Computed values

| Crystal | System | Method | Remark | Result |
|---|---|---|---|---|
| gas-phase dissociation WCl5(SMe2) → WCl5 + Me2S | - | PBE0-D3(BJ)//ωB97X-D3(BJ) | not checked against measurements | ΔE$_{diss}$(0 K) 1.03 eV |
| elementary step RuO$_{2}$* → RuO* + O* on O-covered Ru(0001) with 3.9 preadsorbed O atoms per nm² | periodic surface cell of 1.02 square nanometres | harmonic transition-state theory on RPBE//rev-vdW-DF2 | the layer rearranges into a higher form than its reference, and a lower one may exist; any barrier to entering the layer is left out | log₁₀ of the reaction probability per gas-surface collision at 300 °C, without blocking by the layer 0.0 |
| gaseous CuBr2 | name: copper dibromide | B2GP-PLYP-D3(BJ)//ωB97X-D3(BJ) | - | VIE 9.33 eV |
| Si(001) with an overlayer of Si$_{4}$O$_{5}$N$_{2}$ | Si atom (bonded to 1 H at 1.48 Å, 1 O at 1.76 Å and 2 Si at 2.30 to 2.39 Å; bonded to the added H; 1.8 Å into the Si from the interface) at interstitial H (charge +1; 0.9 Å into the Si from the interface) in a stack | HSE06 ΔSCF | atoms' shifts narrowly missed their lab check; one small model of the interface; the frozen core made Si's shifts 12% too large in test molecules | E$_{B}$(Si 2p, with defect) − E$_{B}$(Si 2p, same atom without defect) 0.82 eV |
| gaseous InF2(CH3) | - | rev-vdW-DF2//r²SCAN+rVV10 | only r2SCAN+rVV10 has a lab check's verdict | ΔE$_{dim}$ per dimer, negative when the dimer is bound -1.85 eV |
| Al replacing Ti in the TiN(001)/m-ZrO$_{2}$(010)/TiN(001) MIM stack | topmost electrode plane facing the oxide at interface 1, 5 N + 1 O ligands, N$_{s}$ = 9.2×10¹³ cm⁻² | LAK | one site in one model; not checked against measurements | E^f with the electron chemical potential at the electrode Fermi level, referred to elemental fcc Al and hcp Ti 1.45 eV |
| Y,Ti-codoped polar orthorhombic (Pca2_1) HfO$_{2}$ with Y on 6.25% and Ti on 3.12% of the cation sites and compensating vacancies on 1.56% of the O sites | zero stress, single Hf$_{29}$Y$_{2}$TiO$_{63}$ SQS cell, homogeneous polarization switching with polar and spacer layers interchanged | DFT-r2SCAN | the same calculation in r2SCAN+rVV10 missed its lab check; another path to the same state is lower; real films switch at far lower fields | forward-switching intrinsic E$_{c}$, from the steepest gradient of the energy–polarization path 14.9 MV/cm; intrinsic E$_{c}$ from the steepest slope of the path (backward) 11.7 MV/cm |
| gaseous IrFCl3⁺ | singlet, cation of: trichlorofluoroiridium | B2GP-PLYP-D3(BJ)//ωB97X-D3(BJ) | - | triplet energy relative to the singlet (without ZPE) 0.29 eV |